First-principles data

gaseous Hf(OMe)4(OH2), name: aquatetramethoxohafnium / ωB97M-V//ωB97X-D3(BJ) (remark: not checked against measurements; more diffuse functions might bind the anion more; the ion is at best metastable) / adiabatic electron affinity -0.18 eV / anion vertical detachment energy 0.01 eV
gaseous ZnH(tBu), name: (tert-butyl)hydridozinc / B2GP-PLYP-D3(BJ)//ωB97X-D3(BJ) (remark: not checked against measurements; the ion is at best metastable) / adiabatic electron affinity -0.35 eV / anion vertical detachment energy 0.30 eV
gaseous c-C4F8, name: octafluorocyclobutane / PBE0-D3(BJ)//ωB97X-D3(BJ) (remark: this method's mean absolute error is over its lab check's limit) / adiabatic electron affinity 0.77 eV
gaseous AsH2(SiH3), name: (silyl)arsine / CCSD(T)//ωB97X-D3(BJ) (remark: not checked against measurements; the ion is at best metastable) / adiabatic electron affinity -0.45 eV / anion vertical detachment energy 0.70 eV
gaseous Hf(MeCp)2, name: bis(methylcyclopentadienyl)hafnium / ωB97M-V//ωB97X-D3(BJ) (remark: not checked against measurements; a ground state's spin is unsure; more diffuse functions might bind the anion more) / adiabatic electron affinity 0.10 eV
gaseous AlMe2(CH2tBu), name: dimethyl(neopentyl)aluminium / r2SCAN-D4//ωB97X-D3(BJ) (remark: not checked against measurements; the ion is at best metastable) / adiabatic electron affinity 0.16 eV / anion vertical detachment energy 0.90 eV
gaseous SnMe3(GeH3), name: (germyl)trimethyltin / B2GP-PLYP-D3(BJ)//ωB97X-D3(BJ) (remark: not checked against measurements; the ion is at best metastable) / adiabatic electron affinity -0.18 eV / anion vertical detachment energy 1.09 eV
gaseous Co(CO)2, name: dicarbonylcobalt / PBE0-D3(BJ)//ωB97X-D3(BJ) (remark: not checked against measurements; the double hybrid and the other functionals disagree; a ground state's spin is unsure) / adiabatic electron affinity 0.88 eV / anion vertical detachment energy 1.00 eV
gaseous CuCp(NH3), name: ammine(cyclopentadienyl)copper / B2GP-PLYP-D3(BJ)//ωB97X-D3(BJ) (remark: not checked against measurements; more diffuse functions might bind the anion more) / adiabatic electron affinity 0.15 eV / anion vertical detachment energy 0.16 eV
gaseous CoBr, name: cobalt monobromide / ωB97M-V//ωB97X-D3(BJ) (remark: not checked against measurements; a ground state's spin is unsure) / adiabatic electron affinity 1.37 eV / anion vertical detachment energy 1.52 eV
gaseous C6F4 (SMILES Fc1c#cc(F)c(F)c1F) / ωB97M-V//ωB97X-D3(BJ) (remark: not checked against measurements) / adiabatic electron affinity 2.15 eV
gaseous Co(CO)2(NCMe), name: (acetonitrile)dicarbonylcobalt / ωB97M-V//ωB97X-D3(BJ) (remark: not checked against measurements) / adiabatic electron affinity 0.22 eV